Calculated properties

With HSE06 hybrid DFT, we obtain for a (001) film of AuBiO2 (around 12 Å in thickness, indices relative to the ordered structure's axes) an electron affinity of 2.98 eV.
Calculations on ordered NbSe0.25S2.75 (space group Pm) with r2SCAN+D3(BJ) yield a volume of 18.8 Å³/atom.
With GGA-PBEsol, we obtain for a zinc dopant on an aluminum site (Zn_Al) (site 1 of 2) in Ba2AlTaO6 (space group R-3m) (site fraction 1/4) (remark: doubtful) a substitution energy of 5.77 eV.
Calculations on Mg4WTe3O16 (space group C2) with RS-DDH yield a computed band gap of 5.08 eV.
Calculations on a neutral vacant nitrogen site (Va_N) (3-fold site) in SrHf3N4 (space group P6_3/mmc) (48-atom simulation cell) with GGA-PBEsol yield a density of states within about 0.4 eV of the Fermi level of 0.264 states/eV per atom.
Calculations on the (11-20) facet of ordered In0.5Al0.5As (space group P3m1) (12.4 Å thick film) with r2SCAN meta-GGA yield a surface energy of 0.58 J/m2.
With SevenNet-0 (machine-learned potential), we obtain for PbSO (space group P2_13) an elastic Debye temperature of 114.3 K.
With GGA-PBEsol, we obtain for YLuF6 (space group Fm-3m) a formation energy of -4.05 eV/atom.